First-principles data

Compound & Symmetry & Case & Method & Computed band gap [eV] & experiment \\
\hline
HfO$_{2}$ & P3$_{1}$21, No. 152 & - & WC & 4.72 & HfO2 (amorphous): band gap = 5.7 eV (electron energy loss spectroscopy) \\
C4H6N4O3S2 & P-1 & at 3 GPa & r²SCAN+D3(BJ) & 3.35 & - \\
CuFeBr$_{2}$I$_{2}$ & P1, No. 1 & +2% equibiaxial strain in (010), other strain components zero & HSE06 & 2.04 & - \\
NaLaZr2O6 & R3 & - & HSE06 & 5.53 & - \\
L10 FePt & P4/mmm, No. 123 & at p = 2 GPa & r²SCAN & 0.00 & - \\
Hg2Ge2SeS & Pmm2 & - & HSE06 & 0.00 & - \\
Zr$_{2}$In & Cmcm, No. 63 & same cell size and shape as Ti$_{2}$In & LDA & 0.00 & - \\
Fe$_{3}$Ni$_{2}$ & R-3m, No. 166 & - & r²SCAN & 0.00 & - \\
Sn$_{4}$Si$_{9}$C & Cm, No. 8 & -0.8% strain applied along the [001] axis & r²SCAN & 0.00 & - \\
ZrSeTe & I2$_{1}$2$_{1}$2$_{1}$, No. 24 & - & HSE06 & 1.73 & - \\
TiV$_{2}$CN$_{2}$ & I4/mmm, No. 139 & - & rev-vdW-DF2 & 0.00 & - \\
WSi & P2$_{1}$3, No. 198 & +3% strain applied along the [111] axis & rMGGAC & 0.00 & - \\
CdHgZn$_{2}$Te$_{4}$ & Pmm2, No. 25 & Pm ordering, 62% unlike pairs & HSE06 & 1.29 & - \\
Sc$_{8}$AsP$_{3}$Se$_{4}$ & R-3m, No. 166 & - & HISS & 0.00 & - \\
WRu$_{6}$Ti$_{5}$ & Cmmm, No. 65 & - & HSE06 & 0.00 & - \\
Sn$_{2}$As$_{2}$Te$_{5}$ & P-3m1, No. 164 & - & r²SCAN+rVV10 & 0.19 & - \\